Formula  Symmetry  Functional  Result
orthorhombic HgC₄N₂H₄Cl₂  Imma  r²SCAN+rVV10  ⟨q_Bader⟩(Hg) 0.97 e; ⟨q_Bader⟩(C) 0.28 e; ⟨q_Bader⟩(N) -0.72 e; ⟨q_Bader⟩(H) 0.14 e; ⟨q_Bader⟩(Cl) -0.60 e
orthorhombic Na₂O₇Si₂Zn₂  Ama2  DFT-r2SCAN  EFG V_zz (Zn) 5.84 ×10²¹ V/m²; Zn-site field-gradient asymmetry parameter 0.91; magnitude of e²qQ/h at the Zn site 17.2 MHz; max. NQR freq. (Zn) 4.62 MHz; EFG V_zz (Si) 2.03 ×10²¹ V/m²; Si-site field-gradient asymmetry parameter 0.83
orthorhombic Ga₄NiRu₃  Pmmm  DFT-r2SCAN  shortest Ru–Ga distance 2.50 Å; shortest Ni–Ga distance 2.57 Å
SrIrCuSi2  I-4m2  DFT-r2SCAN  Fermi-level density of states 0.41 per eV per atom